Computed values

When neutral V_{Au} (site 2 of 5) in AgAu5 [Amm2] (36-atom simulation cell) is calculated with r2SCAN, the average outward movement of the atoms coordinating the defect site is -0.050 Å and the max. displacement of host atoms is 0.067 Å.

We ran r2SCAN on neutral In_{Ga} (site 4 of 4) in Ga7InP8 [Amm2] (32-atom simulation cell) and found that its average outward movement of the atoms coordinating the defect site is 0.129 Å and its max. displacement of host atoms is 0.130 Å.

We ran r2SCAN on neutral V_{Y} in GaNiY [Pnma] (24-atom simulation cell) and found that its average outward movement of the atoms coordinating the defect site is -0.030 Å and its max. displacement of host atoms is 0.294 Å.

When a neutral Cu vacancy in Pt3Cu2 [P4/m] (30-atom cell) is calculated with r2SCAN, the average outward movement of the atoms coordinating the defect site is -0.024 Å and the max. displacement of host atoms is 0.043 Å.

When neutral V_{Zn} (site 2 of 3) in Zn3Cd5S8 [P3m1] (48-atom simulation cell) is calculated with r2SCAN, the average outward movement of the atoms coordinating the defect site is 0.121 Å and the max. displacement of host atoms is 0.187 Å.

We ran r2SCAN on neutral V_{Al} (site 3 of 4) in AlInPSb [Cm] (32-atom simulation cell) and found that its average outward movement of the atoms coordinating the defect site is -0.494 Å and its max. displacement of host atoms is 2.211 Å.

When neutral V_{Sc} in ZrSc2O [Cmmm] (36-atom simulation cell) is calculated with r2SCAN, the average outward movement of the atoms coordinating the defect site is 0.125 Å and the max. displacement of host atoms is 0.268 Å.

When a neutral As-on-Sb antisite (site 1 of 4) in Al8As3Sb5 [Pm] (64-atom cell) is calculated with r2SCAN, the average outward movement of the atoms coordinating the defect site is -0.145 Å and the max. displacement of host atoms is 0.156 Å.

We ran PBEsol on neutral Zr_{Zn} in SnZn2Zr5 [Fmmm] (32-atom simulation cell) and found that its average outward movement of the atoms coordinating the defect site is 0.077 Å and its max. displacement of host atoms is 0.255 Å.

When neutral Mo_{Hf} in MoHfBa2O6 [Fm-3m] (40-atom simulation cell) is calculated with r2SCAN (remark: doubtful), the average outward movement of the atoms coordinating the defect site is -0.049 Å and the max. displacement of host atoms is 0.049 Å.

We ran r2SCAN on neutral V_{Co} in Co2BaP2O8 [R-3] (52-atom simulation cell) and found that its average outward movement of the atoms coordinating the defect site is 0.133 Å and its max. displacement of host atoms is 0.207 Å.

We ran PBEsol on neutral V_{Ge} in Ba2GeTe5 [Cm] (32-atom simulation cell) and found that its average outward movement of the atoms coordinating the defect site is -0.544 Å and its max. displacement of host atoms is 2.435 Å.

We ran r2SCAN on neutral As_{Sb} (site 3 of 3) in AlGa6As4Sb3 [P1] (28-atom simulation cell) and found that its average outward movement of the atoms coordinating the defect site is -0.132 Å and its max. displacement of host atoms is 0.151 Å.

When a neutral Al vacancy (site 4 of 6) in CoAl11 [P-3m1] (48-atom cell) is calculated with PBEsol, the average outward movement of the atoms coordinating the defect site is -0.029 Å and the max. displacement of host atoms is 0.065 Å.

We ran PBEsol on neutral V_{Ni} in NiPtCo2Fe4 [P4/mmm] (32-atom simulation cell) and found that its average outward movement of the atoms coordinating the defect site is -0.019 Å and its max. displacement of host atoms is 0.041 Å.

We ran r2SCAN on neutral V_{Zr} in CuAgZr [P-6m2] (36-atom simulation cell) and found that its average outward movement of the atoms coordinating the defect site is -0.036 Å and its max. displacement of host atoms is 0.174 Å.